Compound  Symmetry  Functional  Result
NiAu2Ga2  P21/m, no. 11  r2SCAN  nearest neighbours (Ni–Ga) 2.36 Å; nearest neighbours (Au–Ga) 2.61 Å
CsNaCdCl4  P21/m, no. 11  r2SCAN+rVV10  nearest neighbours (Cd–Cl) 2.43 Å; nearest neighbours (Na–Cl) 2.69 Å; nearest neighbours (Cs–Cl) 3.39 Å
Y2Zn3Ga5  Ibam  r2SCAN  nearest neighbours (Zn–Ga) 2.38 Å; nearest neighbours (Y–Ga) 3.09 Å
BaAgAmS3  C2/m, no. 12  r2SCAN+rVV10  nearest neighbours (Ag–S) 2.59 Å; nearest neighbours (Am–S) 2.77 Å; nearest neighbours (Ba–S) 3.08 Å
Ag2AlSnS4  I-4, no. 82  r2SCAN  nearest neighbours (Al–S) 2.26 Å; nearest neighbours (Ag–S) 2.55 Å; nearest neighbours (Sn–S) 2.60 Å
Cu3Ga  I4/mmm, no. 139  r2SCAN  nearest neighbours (Cu–Cu) 2.58 Å; nearest neighbours (Cu–Ga) 2.58 Å
La2Pt4AlGe3  P-4m2, no. 115  r2SCAN  nearest neighbours (Pt–Ge) 2.49 Å; nearest neighbours (Pt–Al) 2.54 Å; nearest neighbours (La–Ge) 3.33 Å
C11H12N6O3  Cc, no. 9  r2SCAN+rVV10  nearest neighbours (H–N) 1.02 Å; nearest neighbours (C–H) 1.08 Å; nearest neighbours (O–N) 1.24 Å; nearest neighbours (C–N) 1.31 Å
Nb2IrPd  P4/mmm, no. 123  r2SCAN  nearest neighbours (Nb–Ir) 2.78 Å; nearest neighbours (Pd–Pd) 2.83 Å
TaRu2  Cmmm, no. 65  r2SCAN  nearest neighbours (Ta–Ru) 2.66 Å
CaLa5Al3  P63/mcm, no. 193  r2SCAN  nearest neighbours (La–Al) 3.15 Å; nearest neighbours (Ca–Ca) 3.51 Å; nearest neighbours (La–La) 3.51 Å
LiPuSe2  R-3m, no. 166  r2SCAN  nearest neighbours (Li–Se) 2.89 Å; nearest neighbours (Pu–Se) 2.92 Å
CoHfBr6  P-31c, no. 163  r2SCAN+U+rVV10  nearest neighbours (Co–Br) 2.61 Å; nearest neighbours (Hf–Br) 2.61 Å
La4Pd3Ag  Pmm2, no. 25  r2SCAN  nearest neighbours (La–Pd) 2.97 Å; nearest neighbours (Pd–Ag) 3.00 Å; nearest neighbours (Pd–Pd) 3.06 Å
Mg4Pd  I41/a  r2SCAN  nearest neighbours (Mg–Pd) 2.67 Å
CaNiOs2O8  Cmmm, no. 65  r2SCAN+U  nearest neighbours (Os–O) 1.80 Å; nearest neighbours (Ni–O) 2.04 Å; nearest neighbours (Ca–O) 2.24 Å
CaFe2SiP  I4mm, no. 107  r2SCAN  nearest neighbours (Fe–Si) 2.37 Å; nearest neighbours (Si–P) 2.37 Å; nearest neighbours (Ca–P) 2.96 Å
MnPtSi  Pnma, no. 62  r2SCAN  nearest neighbours (Pt–Si) 2.35 Å; nearest neighbours (Mn–Si) 2.59 Å
SrBi  P63/mmc, no. 194  r2SCAN+rVV10  nearest neighbours (Bi–Bi) 3.38 Å; nearest neighbours (Sr–Bi) 3.43 Å
CaRh3Ga2  P6/mmm, no. 191  r2SCAN  nearest neighbours (Rh–Ga) 2.49 Å; nearest neighbours (Ca–Ga) 3.23 Å
SrCuAl  P4/nmm, no. 129  r2SCAN  nearest neighbours (Cu–Al) 2.50 Å; nearest neighbours (Sr–Cu) 3.25 Å
C8H14N2O9  P21  r2SCAN+rVV10  nearest neighbours (H–O) 0.98 Å; nearest neighbours (H–N) 1.02 Å; nearest neighbours (C–H) 1.09 Å; nearest neighbours (C–O) 1.22 Å
C14H16F5N3O  P-1  r2SCAN+rVV10  nearest neighbours (C–H) 1.09 Å; nearest neighbours (C–N) 1.29 Å; nearest neighbours (C–F) 1.33 Å; nearest neighbours (C–C) 1.38 Å; nearest neighbours (O–N) 1.40 Å; nearest neighbours (C–O) 1.46 Å
Tl2Cr2TeSe6  C2/m, no. 12  r2SCAN+rVV10  nearest neighbours (Cr–Se) 2.56 Å; nearest neighbours (Te–Se) 2.76 Å; nearest neighbours (Tl–Se) 3.21 Å